Calculated properties

compound  case  functional  remark  monolayer thickness (from the uncoated surface's top atom to the molecules', not counting H) [Å]
unmodified TiN (100) surface  ordered monolayer of the alkyne C14H26 (R-C≡CH → RCC* + ½ H2, R = dodecyl), 3.2 molecules/nm², 2 per cell  rev-vdW-DF2  this kind of calculation missed its lab check  10.8
bare W(110)  ordered monolayer of the amine C8H19N (R-NH2 → RNH2*, R = octyl), 3.54 molecules per nm², 1 per cell  rev-vdW-DF2  this kind of calculation missed its lab check  8.4
bare Cu(111) surface  ordered monolayer of the carboxylic acid C3H6O2 (R-COOH → RCOO* + ½ H2, R = ethyl), 3.64 molecules/nm², 1 per cell  rev-vdW-DF2  this kind of calculation missed its lab check  4.3
adsorbate-free anatase TiO$_{2}$(101)  ordered monolayer of the phosphonic acid C8H19O3P (R-PO(OH)2 → RPO3H* + H*, R = octyl, H* on a surface anion), 5.17 molecules/nm², 2 per cell  rev-vdW-DF2  this kind of calculation missed its lab check; protons moved, so the layer isn't quite the equation's product  12.2
pristine (0001) face of the α polymorph of Al$_{2}$O$_{3}$  ordered monolayer of the alcohol C4H10O (R-OH → RO* + H*, R = butyl, H* on a surface anion), 5.11 molecules/nm², 1 per cell  rev-vdW-DF2  this kind of calculation missed its lab check  6.4
bare monoclinic HfO$_{2}$(001) substrate  ordered monolayer of the carboxylic acid C3H6O2 (R-COOH → RCOO* + H*, R = ethyl, H* on a surface anion), 3.79 molecules/nm², 1 per cell  rev-vdW-DF2  this kind of calculation missed its lab check; includes a rearrangement of the surface  3.1